At the GW (G0W0@PBE) level, a two-dimensional structure of SbSeCl (No. 11) (1L nanosheet) shows a calculated smallest direct gap of 2.732 eV. According to MEAM (force field), MnCo₃ (No. 139) has a bulk modulus B of 189 GPa. According to HSE06, In₃Ga₂Sn₂(100) (No. 12) (15.3 Å thick film) (remark: doubtful: it includes the strain energy of another functional's geometry) has a specific surface energy of 0.42 J/m2. According to HSE06, Zn substituting for Al in Pd3Al (P4/mbm) (1 in 8) (remark: doubtful: it includes the strain energy of another functional's geometry) has an energy of substitution of 1.48 eV. According to HISS, Rh₂NiAl₄(0001) (No. 166) (6.7 Å thick film) has a calculated bandgap of 0.00 eV. According to PBEsol, HfTa₃Mn₂Au₁₈ (No. 107) has an electronic DOS in a window of about ±0.4 eV centered on the Fermi energy of 1.028 states/eV per atom, a DOS spin polarization near EF of -15.47 %, a largest on-site spin moment of 4.262 μ_B and a ΔE_mix vs. P4/mmm Hf₂MnAu₉ and P4/mmm Ta₂MnAu₉ of -0.782 meV per atom. At the PBEsol level, Sc5SbTe4 (I4/m) shows an average volume per atom of 24.5 Å³/atom. According to PBEsol, a neutral carbon-site vacancy (next to 6 Nb) in Nb₂WTiC₄ (No. 160) (supercell size: 32 atoms) has an electronic DOS in a window of about ±0.4 eV centered on the Fermi energy of 0.364 states/eV per atom. According to HSE06, Sn₂Si₇C(112̄0) (No. 160) (3.8 Å thick film) has a conduction band minimum below the vacuum level of 4.64 eV. At the MACE-MPA-0 (machine-learned potential) level, TaNbSnO6 (C2) shows a bulk modulus B of 92 GPa. At the HSE06 level, HfPd₂P₂(112̄0) (No. 164) (7.8 Å thick film) (remark: doubtful: it includes the strain energy of another functional's geometry) shows a specific surface energy of 1.11 J/m2. According to r²SCAN, TiMoSi₄ (No. 12) has a shortest interatomic distance of 2.385 Å. According to HLE17, Cu₂InAlTe₄ (No. 121) (remark: doubtful) has a me* of 0.12 m_0. According to HSE06, Zr₃GeO(110) (No. 63) (10.1 Å thick film) has a calculated bandgap of 0.00 eV. At the BEEF-vdW level, a neutral magnesium-site vacancy (next to 1 As and 3 P) in CaMg₂PAs (No. 156) (supercell size: 30 atoms) (remark: doubtful) shows a M_tot per cell of 0.331 μ_B and a largest on-site spin moment of 0.038 μ_B. According to LDA, LaPb (I41/amd) has an electronic DOS in a window of about ±0.2 eV centered on the Fermi energy of 0.740 states/eV per atom and a Fermi velocity averaged over the Fermi surface of 4.792 10⁵ m/s.